wurtzite aluminum nitride (P6$_{3}$mc, hexagonal), Mg$_{Al}$–V$_{Al}$, charge -1, spin 3/2, about Cs symmetry, nucleus: Al with 4 N at 1.87 to 1.89 Å, 3.74 Å from the atom with the most spin, mean of 2 alike / DD-PBE0 on HSE06 geometries / quadrupole coupling eQVzz/h of ²⁷Al: -3.27 MHz / net spin on the atom (in its Voronoi cell): 0.000 electrons
θ-Al2O3 (C2/m), vacancy of Al next to a vacancy of O, charge -2, spin 1/2, on the Al site with 4 O at a mean 1.77 Å and the O site with 3 Al at a mean 1.83 Å, about Cs symmetry, nucleus: Al with 6 O at 1.81 to 2.08 Å, part of the defect, 7.56 Å from the atom with the most spin / HSE / quadrupole coupling eQVzz/h of ²⁷Al: -12.0 MHz / field-gradient asymmetry η: 0.53 / net spin on the atom (in its Voronoi cell): 0.000 electrons